Simulation summary

Calculations on Cs2KTiF6 (Fm-3m) (-2.25% biaxial strain in the (111) plane) with optB86b-vdW+SOC yield a net spin moment of 0.10 μB per atom.
Calculations on SnBi4S7 (Cm) (on the lattice of GeBi4S7) with r2SCAN+rVV10 yield a mean nearest-neighbour distance of 2.754 Å and a ⟨d_NN⟩ (Sn site, 6-fold coordination) of 2.815 Å.
Calculations on the Nb-W-Co compound Nb5WCo4 (P4/mmm, no. 123) (+1.5% [001] uniaxial strain) with HISS yield a DOS within ~0.2 eV of E_F of 0.593 states/eV per atom.
Calculations on the Zr-Mn-Cu compound Zr2MnCu (Immm, no. 71) (-1.5% (001) biaxial strain) with SG4 yield a DOS within ~0.4 eV of E_F of 0.872 states/eV per atom, a strain energy per atom of 4.753 meV atom⁻¹ and an average in-plane normal stress (+ tensile, − compressive) of -2.908 GPa.